compound & symmetry & functional & volume-specific absorption cross-section σ$_{abs}$/V of a small sphere in H₂O (400–700 nm) [μm²/μm³] & volume-specific absorption cross-section σ$_{abs}$/V of a small sphere in H₂O (700–1350 nm) [μm²/μm³] \\
\hline
MgRhIrSn & F$\bar{4}$3m & r2SCAN & 17 & 6.6 \\
LiScTl$_{2}$ & P4/mmm & r2SCAN & 15 & 4.8 \\
LaY$_{2}$Cu$_{4}$Ge$_{4}$ & Immm & r2SCAN & 11 & 5.1 \\
Au$_{4}$Ga$_{3}$Sn$_{3}$ & P3m1 & r2SCAN & 8.9 & 2.7 \\
Ba$_{4}$InNb$_{3}$O$_{12}$ & Im$\bar{3}$m & r2SCAN & 1.1 & 13 \\
MnCoSi2 & P4/mmm & r2SCAN & 14 & 4.7 \\
MgIr$_{2}$Sn & P4/mmm & r2SCAN & 17 & 7.1 \\
Y6GeS5 & C2/m & r2SCAN & 25 & 23 \\